Computed values

According to optPBE-vdW, a neutral W vacancy (next to 7 Nb and 1 W) in Nb13W3 (Amm2) (32-atom cell, Nb-rich) (remark: doubtful: it includes the strain energy of another functional's geometry) has an E_f of 2.6 eV.
According to GGA-PBEsol, a neutral zirconium-on-germanium antisite (site 1 of 3) in Ni6ZrGe6 (P-31m) (supercell size: 39 atoms, reference: pure elements) has an E_f of 1.1 eV.
At the GGA-PBEsol level, a neutral germanium vacancy defect (site 8 of 8) in SnGe4 (Cm) (Ge-rich limit, 30-atom supercell) shows an E_f of 1.7 eV.
At the PET-OMat-S (machine-learned potential) level, a neutral tantalum vacancy defect (site 2 of 3) in VTiTa3C5 (R3m) (supercell size: 40 atoms, reference: pure elements) shows an E_f of 5.1 eV.
At the r²SCAN level, a neutral Cd vacancy in CsLiCdO2 (C2/m) (30-atom cell, from the pure elements) shows an E_f of 4.2 eV.
At the GGA-PBEsol level, a neutral cadmium vacancy defect (next to 2 Se and 2 Te) in Cd2Mg2SeTe3 (Pmm2) (supercell size: 32 atoms, reference: pure elements) shows an E_f of 3.0 eV.
According to GGA-PBEsol, neutral fluorine at an interstitial site in B4P3Sb (Amm2) (supercell size: 64 atoms, reference: pure elements) has an E_f of 0.6 eV.
According to PET-MAD-S 1.6 (machine-learned potential), neutral interstitial fluorine in BiSrBaF2 (I4mm) (supercell size: 25 atoms, reference: pure elements) has an E_f of -4.5 eV.
According to GGA-PBEsol, a neutral gallium vacancy defect (next to 1 As and 3 P) in Ga5NP2As2 (Imm2) (supercell size: 30 atoms, reference: pure elements) has an E_f of 2.9 eV.
According to HSE, a neutral Ga interstitial in Y8GaAl2 (P-1) (33-atom cell, from the pure elements) (remark: doubtful: it includes the strain energy of another functional's geometry) has an E_f of -0.7 eV.
According to r²SCAN, a neutral hafnium-on-antimony antisite in CuHf5Sb3 (P63/mcm) (supercell size: 36 atoms, reference: pure elements) has an E_f of 1.9 eV.
At the GGA-PBEsol level, a neutral niobium-on-tungsten antisite (site 2 of 3) in W5Nb4Ta (P4/mmm) (supercell size: 40 atoms, reference: pure elements) shows an E_f of 0.2 eV.
According to HSE, a neutral silicon vacancy defect (site 1 of 2) in Sn2Si3C2Ge3 (C2) (supercell size: 30 atoms, reference: pure elements) (remark: doubtful: it includes the strain energy of another functional's geometry) has an E_f of 2.1 eV.
At the DFT-LDA level, neutral interstitial lead in Sn3PbS4 (Pm) (supercell size: 32 atoms, reference: pure elements) (remark: doubtful: it includes the strain energy of another functional's geometry) shows an E_f of 2.4 eV.
According to HSE, a neutral magnesium vacancy defect (6-fold site) in Zn2AuMg5 (Fmmm) (supercell size: 32 atoms, reference: pure elements) (remark: doubtful: it includes the strain energy of another functional's geometry) has an E_f of 0.5 eV.
According to GGA-PBEsol, a neutral copper vacancy defect in Cu2Co3Y (P6/mmm) (supercell size: 36 atoms, reference: pure elements) has an E_f of 1.2 eV.